Calculated properties

tetragonal AgCuInGaTe4 (space group I-4)
functional: strained cells' stresses (r2SCAN+rVV10)
longitudinal modulus, as AMSET was given it: 77 GPa

cubic Cu3VTe4 (space group P-43m)
functional: strained cells' stresses (r2SCAN)
longitudinal modulus, as AMSET was given it: 61 GPa

orthorhombic PbSnS2 (space group Pmc21)
functional: strained cells' stresses (r2SCAN+rVV10)
longitudinal modulus, as AMSET was given it: 65 GPa

monoclinic AuGaTeS (space group Cc), temperature: 600, carriers: electrons, doping: 19
functional: strained cells' stresses (r2SCAN+rVV10)
longitudinal modulus, as AMSET was given it: 55 GPa

orthorhombic BaCu2Se2
functional: strained cells' stresses (r2SCAN+rVV10)
longitudinal modulus, as AMSET was given it: 111 GPa

zinc-blende CdS (space group F-43m)
functional: strained cells' stresses (r2SCAN+rVV10)
longitudinal modulus, as AMSET was given it: 84 GPa

rhombohedral ZnInPS (space group R3m)
functional: strained cells' stresses (r2SCAN)
longitudinal modulus, as AMSET was given it: 112 GPa

hexagonal Sr5As3Cl (space group P63/mcm)
functional: strained cells' stresses (r2SCAN+rVV10)
longitudinal modulus, as AMSET was given it: 74 GPa

CsGaSe3 (space group P21/c)
functional: strained cells' stresses (r2SCAN+rVV10)
longitudinal modulus, as AMSET was given it: 25 GPa

monoclinic Mg3TeSe2 (space group Cc)
functional: strained cells' stresses (r2SCAN+rVV10)
longitudinal modulus, as AMSET was given it: 67 GPa

tellurantimony (Sb2Te3)
functional: strained cells' stresses (r2SCAN+D4)
longitudinal modulus, as AMSET was given it: 53 GPa

monoclinic Sr3Ge2P4 (space group P21/c)
functional: strained cells' stresses (r2SCAN+rVV10)
longitudinal modulus, as AMSET was given it: 105 GPa